Simulation summary

Within MACE-MPA-0 (machine-learned potential), TiNb2Sn(110) (No. 216) (7.0 Å slab) is found to have a γ_surf of 1.58 J/m².
Within PBEsol, neutral Vac_Pt (site 4 of 5) in VPt14Ni (No. 123) (32 atoms/cell) is found to have a density of states N(E) averaged over approximately E_F ± 0.4 eV of 1.247 states/eV per atom, a spin polarization ratio near the Fermi energy of -5.05 %, a total spin magnetic moment of the cell of 1.907 Bohr magnetons and a largest local spin magnetic moment μ_spin of 0.524 Bohr magnetons.
Within HSE06, Ba3In2O5Te (No. 123) is found to have an a of 4.254 Å, a lattice parameter c of 11.98 Å, a theoretical density of 6.504 g/cc, a mean NN distance of 2.436 Å and a mean Te–neighbor distance (22 nearest neighbors) of 3.975 Å.
Within DD-r²SCANH, Te_Cl (site 1 of 2) in ordered RbCl0.75Br0.25 (No. 139) (1 out of 15) is found to have a computed ε(lowest unoccupied) − ε(highest occupied) of 3.700 eV and a total spin magnetic moment of the cell of 1 Bohr magnetons.
The (111) face of Cs2UBr6 (cesium hexabromouranate(IV)) (No. 225) (19.1 Å slab) was studied in PBEsol (remark: doubtful: the run may have ended in a false, metastable or unconverged electronic or spin state), where its density of states N(E) averaged over approximately E_F ± 0.2 eV equals 1.254 states/eV per atom and its largest local spin magnetic moment μ_spin equals 2.069 Bohr magnetons.
Ta4Mo (No. 87) was studied in HSE06, where its computed band gap equals 0.00 eV.
Ru3CuAl6 (No. 38) was studied in HSE06 (remark: doubtful: it includes the strain energy of another functional's geometry), where its ΔE_f equals -0.70 eV atom⁻¹.
Within r²SCAN+D3(BJ), Ti2PtS4Se2 (No. 8) is found to have a computed band gap of 0.50 eV.